Relaxed structures from a DFT study of an S vacancy near the interface of amorphous Al2O3 on monolayer MoS2

They can include metastable forms and reference structures, such as a clean host or a free molecule. Learned potentials proposed many of the starting structures, and made any amorphous part.

A periodic cell (Al60H8Mo16O94S31, charge -1, net moment 1 μB), relaxed in r2SCAN+rVV10:
209
Lattice="12.6898 0 0 0 10.9897 0 0 0 19.6064" pbc="T T T"
S 3.686 7.176 1.445
S 3.664 1.686 1.532
S 6.84 1.687 1.55
S 5.266 4.412 1.492
S 2.059 4.454 1.543
S 0.506 7.171 1.509
S 6.843 7.173 1.52
S 2.075 9.947 1.498
S 5.262 9.931 1.498
S 0.461 1.718 1.629
S 10.003 1.696 1.576
S 8.424 4.435 1.563
S 11.601 4.444 1.567
S 10 7.189 1.56
S 8.418 9.93 1.558
S 11.551 9.938 1.572
Mo 5.206 6.227 3.006
Mo 2.154 6.309 3.037
Mo 3.636 8.982 2.983
Mo 2.085 0.77 3.095
Mo 5.241 0.761 3.085
Mo 8.408 0.768 3.119
Mo 11.584 0.771 3.139
Mo 3.668 3.534 3.076
Mo 6.824 3.519 3.107
Mo 10.011 3.536 3.127
Mo 0.5 3.56 3.146
Mo 8.41 6.264 3.107
Mo 11.611 6.283 3.098
Mo 0.494 9.007 3.068
Mo 6.816 9 3.087
Mo 9.994 9.016 3.128
S 3.668 1.69 4.631
S 2.151 4.532 4.646
S 5.201 4.48 4.642
S 0.587 7.196 4.627
S 6.734 7.162 4.626
S 2.108 9.846 4.59
S 5.183 9.858 4.608
S 0.509 1.693 4.683
S 6.808 1.68 4.669
S 9.997 1.696 4.675
S 8.405 4.44 4.677
S 11.601 4.487 4.665
S 10.007 7.184 4.669
S 8.388 9.917 4.672
S 11.612 9.911 4.667
H 2.006 10.669 6.552
H 8.325 6.978 6.752
H 8.997 1.855 7.014
H 3.19 2.337 7.292
O 11.355 3.518 7.338
O 2.224 2.647 7.356
O 2.266 10.92 7.455
O 11.643 6.593 7.69
O 8.507 6.902 7.702
O 10.529 9.162 7.664
O 12.326 0.653 7.828
O 9.416 1.618 7.848
O 4.703 2.05 7.782
O 0.741 8.907 7.859
O 6.638 4.565 8.016
Al 11.197 2.021 8.135
O 3.849 4.801 8.101
Al 11.992 4.899 8.107
O 1.062 5.35 8.052
Al 1.318 1.325 8.22
Al 10.216 7.561 8.173
Al 11.985 9.883 8.208
Al 0.758 7.152 8.28
O 2.722 7.583 8.302
Al 5.241 3.616 8.393
O 4.539 9.9 8.43
Al 2.195 4.072 8.46
Al 2.505 9.386 8.451
Al 7.118 6.087 8.597
O 5.61 7.146 8.581
Al 5.145 0.619 8.683
Al 3.952 6.428 8.755
O 6.815 1.078 9.123
O 0.489 2.778 9.219
Al 8.532 1.406 9.393
Al 5.523 8.739 9.365
O 2.343 1.113 9.662
O 11.566 4.841 9.846
O 10.841 1.939 9.904
O 10.099 7.234 9.886
O 0.238 7.32 9.996
O 12.011 9.913 10
O 2.627 3.779 10.149
O 9.351 0.045 10.166
O 5.251 3.404 10.194
O 6.889 9.354 10.242
O 2.157 9.658 10.228
O 7.596 6.206 10.304
O 4.849 0.555 10.5
O 3.7 6.177 10.518
Al 1.619 2.406 10.644
O 8.012 2.581 10.63
Al 11.788 3.272 10.644
Al 11.527 6.412 10.738
Al 11.198 0.297 10.799
Al 3.118 0.152 10.943
Al 6.193 1.935 10.854
O 4.65 8.579 10.889
Al 0.571 8.86 10.895
Al 3.993 4.466 11.104
Al 8.229 10.107 11.093
Al 8.935 7.157 11.306
O 0.121 0.948 11.382
Al 3.419 7.571 11.632
Al 5.625 9.96 11.747
O 0.494 3.263 11.831
Al 6.836 5.621 11.776
O 9.171 8.843 11.846
O 7.052 0.187 11.997
O 10.563 3.534 12.013
O 2.606 1.685 12.134
Al 8.842 3.135 12.051
O 10.235 6.232 12.089
O 1.76 7.947 12.134
O 12.568 5.719 12.246
O 5.315 4.982 12.289
O 12.052 8.438 12.315
O 3.902 10.358 12.419
O 10.628 10.851 12.496
O 5.863 2.294 12.623
O 2.873 4.399 12.635
O 7.708 4.327 12.669
O 7.74 6.809 12.731
Al 0.741 1.563 12.902
Al 10.556 9.137 13.033
Al 1.003 4.45 13.09
Al 10.948 4.944 13.079
Al 0.459 7.187 13.131
O 8.818 1.821 13.196
O 6.208 9.034 13.184
O 4.011 7.148 13.313
Al 7.081 1.261 13.617
Al 3.206 2.721 13.615
Al 10.317 1.072 13.708
Al 6.082 3.832 13.69
O 1.408 0.052 13.772
Al 3.145 10.836 13.873
Al 3.39 5.611 14.011
O 11.997 1.573 14.08
O 1.477 2.873 14.133
Al 8.117 5.741 14.093
O 1.558 5.896 14.14
Al 4.917 8.407 14.17
O 12.183 4.362 14.303
O 9.642 4.805 14.3
O 4.333 3.902 14.489
O 9.461 8.666 14.464
O 3.742 1.307 14.655
O 12.092 7.166 14.665
O 6.879 2.632 14.817
O 6.563 5.269 14.794
Al 7.497 9.155 14.759
O 6.95 10.918 14.803
O 3.674 9.515 14.934
O 11.702 9.77 14.902
Al 0.268 10.952 15.095
O 9.772 0.453 15.214
Al 12.594 2.842 15.385
O 6.035 8.26 15.503
Al 0.059 5.655 15.665
O 8.472 6.582 15.707
O 3.654 5.9 15.8
Al 10.135 7.144 15.756
Al 9.913 4.359 16.03
Al 12.545 8.388 15.995
Al 10.039 9.818 16.025
O 1.166 9.621 16.14
O 10.807 2.832 16.228
O 0.51 1.3 16.253
Al 4.405 4.356 16.268
Al 4.086 1.447 16.41
O 11.011 5.684 16.394
O 8.254 9.638 16.428
O 0.679 4.127 16.48
Al 2.887 9.544 16.513
Al 7.024 2.765 16.586
Al 7.097 5.522 16.582
O 0.968 7.008 16.623
Al 7.071 0.033 16.65
Al 9.857 1.409 16.688
O 3.349 3.018 16.81
O 8.34 4.144 16.771
O 10.9 8.363 16.765
O 5.742 1.332 16.876
O 5.908 4.103 17.037
O 8.166 1.454 17.143
Al 2.648 6.638 17.107
O 3.007 0.217 17.198
Al 5.578 8.091 17.197
O 3.647 8.158 17.318
O 10.582 0.006 17.471
Al 1.972 3.83 17.625
Al 1.363 0.811 17.691
O 6.327 6.657 17.665
O 5.953 9.799 17.693
H 11.348 10.839 18.06
O 2.673 5.289 18.171
H 5.54 10.188 18.475
O 1.528 2.378 18.567
O 0.331 10.778 18.598
H 0.598 10.214 19.326
H 1.05 2.37 19.424

A periodic cell (Al60H8Mo16O94S31), relaxed in r2SCAN+rVV10:
209
Lattice="12.6898 0 0 0 10.9897 0 0 0 19.6064" pbc="T T T"
S 3.674 7.123 1.443
S 3.668 1.648 1.538
S 2.058 4.402 1.534
S 5.263 4.401 1.508
S 0.502 7.115 1.488
S 6.829 7.111 1.512
S 9.996 7.136 1.547
S 2.116 9.879 1.509
S 5.234 9.882 1.506
S 8.419 9.884 1.545
S 6.832 1.647 1.551
S 10.006 1.643 1.565
S 0.473 1.661 1.625
S 8.421 4.385 1.558
S 11.602 4.384 1.555
S 11.564 9.884 1.557
Mo 5.203 6.241 3.028
Mo 2.13 6.253 3.019
Mo 3.678 8.893 3.019
Mo 2.097 0.719 3.097
Mo 5.24 0.719 3.094
Mo 8.408 0.722 3.111
Mo 11.59 0.716 3.127
Mo 0.5 3.505 3.142
Mo 3.666 3.505 3.079
Mo 6.825 3.483 3.11
Mo 10.012 3.483 3.119
Mo 8.408 6.215 3.105
Mo 11.608 6.228 3.085
Mo 0.508 8.949 3.052
Mo 6.812 8.95 3.073
Mo 10 8.963 3.114
S 3.669 1.656 4.639
S 2.136 4.488 4.64
S 5.205 4.46 4.635
S 0.575 7.143 4.611
S 6.748 7.137 4.631
S 2.119 9.787 4.582
S 5.207 9.811 4.621
S 0.511 1.637 4.679
S 6.813 1.639 4.668
S 10.002 1.641 4.666
S 8.412 4.391 4.677
S 11.598 4.431 4.659
S 10.011 7.134 4.657
S 8.393 9.868 4.658
S 11.621 9.855 4.653
H 1.94 10.648 6.566
H 8.326 6.988 6.759
H 9.044 2.066 7.089
H 3.207 2.348 7.299
O 2.235 2.655 7.342
O 11.355 3.539 7.333
O 2.271 10.922 7.434
O 10.535 9.172 7.643
O 11.643 6.609 7.68
O 8.508 6.91 7.708
O 12.337 0.663 7.822
O 4.705 2.058 7.769
O 0.745 8.92 7.844
O 9.444 1.675 7.872
O 6.633 4.576 8.001
O 1.062 5.362 8.044
O 3.843 4.806 8.101
Al 11.991 4.92 8.109
Al 1.333 1.33 8.209
Al 11.247 2.055 8.178
Al 10.219 7.577 8.177
Al 11.986 9.895 8.206
Al 0.765 7.167 8.283
O 2.723 7.592 8.294
Al 5.238 3.624 8.396
O 4.537 9.909 8.427
Al 2.185 4.074 8.464
Al 2.516 9.396 8.453
Al 7.114 6.093 8.603
O 5.608 7.154 8.58
Al 5.145 0.63 8.687
Al 3.948 6.434 8.759
O 6.814 1.095 9.118
O 0.486 2.783 9.191
Al 8.529 1.424 9.394
Al 5.522 8.747 9.368
O 2.353 1.122 9.65
O 11.564 4.867 9.846
O 10.875 1.953 9.943
O 10.098 7.255 9.887
O 0.241 7.337 9.992
O 12.01 9.922 9.993
O 9.357 0.065 10.159
O 5.244 3.409 10.192
O 2.611 3.779 10.152
O 6.889 9.367 10.237
O 2.161 9.668 10.223
O 7.595 6.212 10.307
O 4.849 0.564 10.5
O 3.691 6.183 10.518
Al 1.6 2.397 10.641
O 8.01 2.596 10.634
Al 11.766 3.317 10.674
Al 11.527 6.442 10.745
Al 11.218 0.309 10.807
Al 3.118 0.163 10.946
Al 6.191 1.945 10.859
O 4.652 8.584 10.892
Al 0.576 8.877 10.895
Al 3.982 4.471 11.105
Al 8.229 10.127 11.084
Al 8.928 7.175 11.309
O 0.167 0.924 11.385
Al 3.419 7.577 11.636
Al 5.626 9.97 11.749
O 0.48 3.262 11.83
Al 6.83 5.635 11.78
O 9.164 8.862 11.845
O 7.052 0.202 11.993
O 10.547 3.569 12.025
O 2.607 1.691 12.136
Al 8.833 3.151 12.059
O 10.235 6.264 12.095
O 1.76 7.961 12.135
O 12.567 5.73 12.243
O 5.31 4.99 12.284
O 12.049 8.445 12.305
O 3.903 10.367 12.422
O 10.638 10.861 12.496
O 5.862 2.305 12.626
O 2.866 4.408 12.636
O 7.702 4.343 12.681
O 7.733 6.825 12.734
Al 0.752 1.56 12.91
Al 10.55 9.143 13.021
Al 0.997 4.456 13.087
Al 10.941 4.975 13.089
Al 0.46 7.199 13.128
O 8.819 1.832 13.201
O 6.205 9.048 13.19
O 4.008 7.153 13.319
Al 7.08 1.274 13.619
Al 3.206 2.73 13.612
Al 10.318 1.081 13.708
Al 6.082 3.845 13.688
O 1.414 0.057 13.799
Al 3.15 10.846 13.878
Al 3.381 5.619 14.017
O 12.001 1.577 14.083
O 1.475 2.882 14.132
Al 8.105 5.763 14.102
O 1.553 5.905 14.143
Al 4.913 8.415 14.171
O 12.178 4.376 14.302
O 9.637 4.839 14.31
O 4.332 3.913 14.483
O 9.468 8.679 14.467
O 3.745 1.319 14.66
O 12.094 7.182 14.661
O 6.876 2.646 14.822
O 6.553 5.284 14.806
Al 7.492 9.167 14.759
O 6.952 10.931 14.805
O 3.658 9.515 14.938
O 11.716 9.781 14.912
Al 0.258 10.984 15.107
O 9.78 0.462 15.217
Al 12.595 2.863 15.383
O 6.031 8.266 15.505
Al 0.062 5.674 15.659
O 8.463 6.607 15.717
O 3.644 5.898 15.816
Al 10.13 7.16 15.759
Al 9.916 4.379 16.033
Al 12.542 8.408 15.989
Al 10.039 9.829 16.025
O 10.808 2.851 16.225
O 1.145 9.667 16.228
O 0.509 1.328 16.263
Al 4.426 4.363 16.251
Al 4.09 1.466 16.412
O 11.014 5.705 16.398
O 8.254 9.651 16.432
O 0.682 4.147 16.475
Al 2.885 9.555 16.519
Al 7.076 0.05 16.648
Al 7.031 2.785 16.589
Al 7.1 5.543 16.594
O 0.972 7.036 16.616
Al 9.859 1.429 16.684
O 3.36 3.042 16.819
O 8.344 4.165 16.78
O 10.901 8.379 16.772
O 5.745 1.347 16.886
O 8.17 1.471 17.145
O 5.915 4.12 17.052
Al 2.643 6.646 17.118
O 3.021 0.229 17.208
Al 5.579 8.107 17.198
O 3.645 8.17 17.332
O 10.588 0.032 17.48
Al 1.972 3.848 17.619
Al 1.367 0.806 17.685
O 6.331 6.679 17.685
O 5.956 9.819 17.692
H 11.347 10.896 18.078
O 2.623 5.317 18.21
H 5.44 10.261 18.376
O 1.529 2.385 18.559
O 0.368 10.862 18.734
H 0.536 9.948 18.968
H 1.042 2.378 19.405

A periodic cell (Al60H8Mo16O94S31, charge +1, net moment 1 μB), relaxed in r2SCAN+rVV10:
209
Lattice="12.6898 0 0 0 10.9897 0 0 0 19.6064" pbc="T T T"
S 5.348 4.271 1.528
S 0.583 6.981 1.514
S 3.758 6.994 1.464
S 6.914 6.979 1.529
S 2.194 9.752 1.522
S 5.314 9.754 1.523
S 0.559 1.527 1.649
S 3.747 1.52 1.559
S 6.916 1.519 1.576
S 10.089 1.512 1.59
S 2.145 4.277 1.557
S 8.505 4.253 1.586
S 11.684 4.253 1.584
S 10.081 7.004 1.575
S 8.502 9.757 1.565
S 11.652 9.754 1.576
Mo 2.213 6.126 3.045
Mo 5.289 6.109 3.048
Mo 3.757 8.77 3.037
Mo 2.179 0.585 3.12
Mo 5.322 0.591 3.114
Mo 8.491 0.592 3.134
Mo 11.671 0.583 3.149
Mo 10.093 3.349 3.147
Mo 3.749 3.377 3.101
Mo 6.905 3.353 3.135
Mo 8.49 6.088 3.129
Mo 11.688 6.098 3.116
Mo 0.592 8.818 3.071
Mo 6.891 8.822 3.087
Mo 10.082 8.836 3.132
Mo 0.588 3.371 3.168
S 0.66 7.016 4.63
S 6.828 7.01 4.644
S 2.204 9.65 4.599
S 5.288 9.684 4.633
S 0.593 1.502 4.69
S 3.751 1.525 4.658
S 6.894 1.509 4.686
S 10.085 1.502 4.691
S 5.288 4.333 4.652
S 8.492 4.263 4.697
S 11.683 4.291 4.673
S 2.223 4.362 4.654
S 10.091 7.011 4.675
S 8.472 9.736 4.676
S 11.701 9.722 4.673
H 1.837 10.618 6.579
H 8.288 7.045 6.768
H 9.131 2.369 7.215
H 3.231 2.378 7.28
O 2.251 2.678 7.299
O 11.326 3.601 7.322
O 2.265 10.934 7.386
O 10.521 9.21 7.619
O 4.703 2.085 7.743
O 11.625 6.655 7.668
O 8.489 6.949 7.71
O 12.337 0.694 7.798
O 0.732 8.956 7.822
O 9.474 1.784 7.899
O 6.62 4.608 7.988
O 1.047 5.397 8.025
O 3.823 4.83 8.088
Al 11.976 4.974 8.112
Al 1.348 1.351 8.166
Al 11.32 2.128 8.23
Al 10.201 7.619 8.178
Al 11.974 9.933 8.194
Al 0.761 7.206 8.276
O 2.709 7.622 8.276
Al 5.223 3.654 8.389
Al 2.159 4.09 8.443
Al 2.519 9.428 8.446
O 4.52 9.939 8.418
Al 7.095 6.124 8.607
O 5.588 7.182 8.572
Al 5.136 0.662 8.681
Al 3.927 6.458 8.752
O 6.802 1.134 9.107
O 0.472 2.801 9.104
Al 8.512 1.476 9.383
Al 5.507 8.775 9.366
O 2.344 1.151 9.618
O 11.539 4.919 9.844
O 10.074 7.306 9.886
O 10.907 2.004 9.988
O 0.225 7.378 9.979
O 11.993 9.957 9.977
O 9.348 0.119 10.143
O 2.564 3.797 10.137
O 5.211 3.433 10.178
O 6.874 9.403 10.227
O 2.149 9.701 10.208
O 7.574 6.246 10.309
O 4.832 0.597 10.488
O 3.658 6.208 10.506
Al 1.541 2.405 10.611
O 7.987 2.639 10.632
Al 11.688 3.409 10.733
Al 11.22 0.345 10.808
Al 11.505 6.507 10.752
Al 3.099 0.204 10.937
Al 6.169 1.975 10.857
O 4.638 8.609 10.889
Al 0.566 8.916 10.886
Al 3.941 4.493 11.091
Al 8.215 10.177 11.068
Al 8.897 7.225 11.311
O 0.197 0.927 11.368
Al 3.401 7.602 11.631
Al 5.607 10.001 11.747
O 0.436 3.286 11.81
Al 6.797 5.678 11.782
O 9.14 8.912 11.842
O 7.029 0.24 11.983
O 2.582 1.724 12.12
Al 8.785 3.193 12.072
O 10.489 3.644 12.053
O 10.212 6.329 12.099
O 1.742 7.996 12.126
O 12.538 5.763 12.234
O 5.278 5.018 12.268
O 12.027 8.473 12.286
O 3.882 10.403 12.412
O 10.631 10.899 12.487
O 5.838 2.341 12.621
O 2.832 4.438 12.623
O 7.666 4.389 12.694
O 7.699 6.87 12.735
Al 0.742 1.58 12.903
Al 10.534 9.177 13.02
Al 0.965 4.484 13.074
Al 10.904 5.049 13.109
Al 0.443 7.231 13.118
O 8.791 1.866 13.202
O 6.177 9.084 13.193
O 3.984 7.178 13.316
Al 7.049 1.309 13.618
Al 3.179 2.763 13.595
Al 10.292 1.113 13.7
Al 6.051 3.883 13.682
O 1.394 0.087 13.805
Al 3.131 10.877 13.871
Al 3.348 5.648 14.014
O 11.979 1.607 14.069
O 1.445 2.913 14.116
Al 8.06 5.817 14.114
O 1.524 5.935 14.132
Al 4.883 8.443 14.169
O 12.146 4.413 14.295
O 9.601 4.914 14.323
O 4.301 3.948 14.471
O 9.441 8.711 14.465
O 3.721 1.355 14.649
O 12.068 7.212 14.647
O 6.844 2.685 14.821
O 6.509 5.325 14.814
Al 7.459 9.201 14.756
O 6.924 10.967 14.801
O 3.621 9.54 14.932
O 11.693 9.807 14.888
Al 0.223 0.032 15.098
O 9.76 0.492 15.212
Al 12.564 2.898 15.371
O 5.999 8.296 15.505
Al 0.033 5.709 15.652
O 8.415 6.658 15.733
O 3.603 5.92 15.823
Al 10.088 7.195 15.764
Al 9.886 4.421 16.037
Al 12.511 8.439 15.971
Al 10.006 9.86 16.015
O 10.775 2.889 16.211
Al 4.408 4.392 16.234
O 0.471 1.362 16.259
O 1.1 9.712 16.253
Al 4.062 1.503 16.4
O 10.986 5.746 16.402
O 8.225 9.688 16.431
O 0.652 4.179 16.465
Al 2.849 9.585 16.512
Al 7.048 0.088 16.642
Al 7.003 2.824 16.586
Al 7.065 5.586 16.605
O 0.943 7.075 16.605
Al 9.829 1.468 16.671
O 3.335 3.08 16.816
O 8.314 4.207 16.785
O 10.875 8.418 16.765
O 5.715 1.384 16.886
O 8.143 1.509 17.141
O 5.885 4.157 17.06
Al 2.607 6.675 17.122
O 2.998 0.262 17.196
Al 5.545 8.145 17.197
O 3.61 8.204 17.335
O 10.565 0.074 17.474
Al 1.942 3.881 17.608
Al 1.337 0.826 17.672
O 6.294 6.721 17.703
O 5.926 9.861 17.691
H 11.297 10.947 18.098
O 2.555 5.356 18.232
H 5.349 10.336 18.298
O 1.498 2.41 18.553
H 0.451 9.915 18.77
O 0.41 10.873 18.79
H 1.01 2.419 19.391

A periodic cell (Al60H8Mo16O94S31, charge +2), relaxed in r2SCAN+rVV10:
209
Lattice="12.6898 0 0 0 10.9897 0 0 0 19.6064" pbc="T T T"
S 5.377 4.206 1.538
S 0.611 6.914 1.531
S 3.785 6.93 1.469
S 6.943 6.913 1.537
S 2.219 9.689 1.533
S 5.341 9.689 1.532
S 10.119 1.446 1.605
S 3.774 1.456 1.57
S 6.944 1.455 1.589
S 2.175 4.216 1.568
S 8.535 4.187 1.601
S 11.711 4.187 1.601
S 10.112 6.936 1.591
S 8.531 9.692 1.576
S 11.684 9.69 1.588
S 0.589 1.461 1.662
Mo 3.783 8.704 3.045
Mo 2.207 0.52 3.133
Mo 5.348 0.527 3.124
Mo 8.519 0.525 3.146
Mo 3.777 3.312 3.112
Mo 6.931 3.289 3.146
Mo 5.316 6.045 3.055
Mo 8.517 6.022 3.141
Mo 11.715 6.031 3.136
Mo 2.246 6.063 3.058
Mo 0.62 8.752 3.086
Mo 6.917 8.756 3.094
Mo 10.111 8.771 3.142
Mo 11.699 0.515 3.163
Mo 0.618 3.305 3.182
Mo 10.121 3.282 3.163
S 6.852 6.946 4.649
S 0.694 6.951 4.641
S 2.236 9.581 4.61
S 5.315 9.619 4.638
S 0.624 1.435 4.697
S 6.92 1.444 4.694
S 10.112 1.433 4.703
S 3.781 1.46 4.668
S 8.517 4.199 4.707
S 11.711 4.218 4.681
S 2.255 4.298 4.661
S 5.316 4.272 4.659
S 10.116 6.949 4.684
S 8.498 9.668 4.683
S 11.727 9.654 4.684
H 1.811 10.615 6.583
H 8.282 7.071 6.772
H 9.144 2.433 7.233
H 3.247 2.395 7.269
O 2.264 2.693 7.278
O 11.327 3.634 7.304
O 2.267 10.947 7.367
O 10.522 9.239 7.631
O 4.708 2.103 7.731
O 11.623 6.683 7.66
O 8.489 6.973 7.712
O 12.339 0.717 7.783
O 0.735 8.98 7.813
O 9.483 1.826 7.899
O 6.623 4.628 7.985
O 1.047 5.42 8.016
Al 1.355 1.369 8.143
O 3.822 4.848 8.077
Al 11.977 5.005 8.108
Al 11.339 2.163 8.23
Al 10.199 7.639 8.182
Al 11.985 9.962 8.19
Al 0.767 7.231 8.273
O 2.708 7.644 8.274
Al 5.223 3.675 8.38
Al 2.156 4.106 8.427
Al 2.53 9.45 8.443
O 4.517 9.957 8.417
Al 7.095 6.145 8.611
O 5.586 7.2 8.571
Al 5.141 0.68 8.674
Al 3.925 6.476 8.747
O 6.804 1.153 9.099
O 0.474 2.82 9.065
Al 8.511 1.505 9.376
Al 5.505 8.792 9.367
O 2.331 1.166 9.608
O 11.529 4.945 9.837
O 10.07 7.335 9.888
O 10.909 2.037 9.986
O 0.218 7.402 9.971
O 12.001 9.993 9.977
O 9.346 0.146 10.14
O 2.558 3.809 10.123
O 5.202 3.45 10.169
O 6.869 9.424 10.231
O 2.144 9.727 10.205
O 7.57 6.269 10.312
O 4.827 0.625 10.477
O 3.651 6.223 10.499
Al 1.523 2.425 10.593
O 7.979 2.661 10.632
Al 11.655 3.448 10.748
Al 11.191 0.371 10.802
Al 11.498 6.535 10.755
Al 3.1 0.233 10.935
Al 6.164 1.993 10.855
O 4.63 8.626 10.889
Al 0.568 8.929 10.89
Al 3.932 4.509 11.087
Al 8.212 10.201 11.069
Al 8.89 7.253 11.316
O 0.181 0.961 11.352
Al 3.4 7.61 11.631
Al 5.602 10.018 11.747
O 0.42 3.304 11.792
Al 6.789 5.702 11.783
O 9.139 8.939 11.847
O 7.02 0.259 11.983
O 2.566 1.742 12.106
Al 8.767 3.216 12.078
O 10.468 3.673 12.062
O 10.204 6.355 12.1
O 1.74 8.011 12.12
O 12.529 5.779 12.227
O 5.27 5.034 12.26
O 12.024 8.49 12.279
O 3.884 10.431 12.407
O 10.625 10.923 12.483
O 5.83 2.361 12.617
O 2.822 4.451 12.615
O 7.654 4.415 12.701
O 7.687 6.896 12.739
Al 0.741 1.595 12.902
Al 10.538 9.201 13.033
Al 0.955 4.499 13.07
Al 10.891 5.079 13.117
Al 0.439 7.245 13.116
O 8.78 1.886 13.203
O 6.168 9.098 13.196
O 3.979 7.188 13.316
Al 7.039 1.325 13.617
Al 3.171 2.778 13.588
Al 10.281 1.133 13.7
Al 6.039 3.903 13.682
O 1.384 0.097 13.791
Al 3.123 10.888 13.867
Al 3.336 5.661 14.015
O 11.971 1.622 14.06
O 1.434 2.928 14.104
Al 8.044 5.841 14.121
O 1.515 5.95 14.125
Al 4.873 8.452 14.175
O 12.135 4.429 14.291
O 9.59 4.948 14.331
O 4.288 3.964 14.468
O 9.423 8.731 14.469
O 3.707 1.37 14.643
O 12.056 7.221 14.639
O 6.83 2.7 14.821
O 6.494 5.343 14.818
Al 7.457 9.206 14.76
O 6.92 10.974 14.799
O 3.608 9.55 14.928
O 11.68 9.816 14.863
Al 0.21 0.043 15.086
O 9.751 0.506 15.21
Al 12.55 2.911 15.367
O 5.99 8.31 15.509
Al 0.02 5.722 15.652
O 8.394 6.685 15.741
O 3.587 5.931 15.827
Al 10.073 7.208 15.771
Al 9.874 4.436 16.04
Al 12.5 8.449 15.96
Al 9.997 9.876 16.012
O 10.762 2.903 16.205
Al 4.397 4.405 16.233
O 1.082 9.727 16.244
O 0.457 1.371 16.252
Al 4.046 1.517 16.395
O 10.974 5.762 16.407
O 8.214 9.71 16.437
O 0.64 4.191 16.46
Al 2.831 9.596 16.507
Al 7.03 0.106 16.645
Al 6.99 2.842 16.587
Al 7.05 5.604 16.61
O 0.93 7.089 16.6
Al 9.816 1.484 16.669
O 3.322 3.094 16.817
O 8.301 4.225 16.785
O 10.867 8.437 16.759
O 5.7 1.399 16.881
O 8.129 1.525 17.14
O 5.872 4.174 17.063
Al 2.591 6.687 17.125
O 2.983 0.274 17.19
Al 5.527 8.163 17.2
O 3.594 8.218 17.335
O 10.555 0.09 17.469
Al 1.927 3.895 17.605
Al 1.322 0.835 17.666
O 6.283 6.741 17.712
O 5.912 9.879 17.694
H 11.281 10.962 18.101
O 2.53 5.37 18.242
H 5.314 10.364 18.273
O 1.479 2.421 18.553
H 0.427 9.916 18.727
O 0.413 10.873 18.795
H 0.96 2.443 19.37
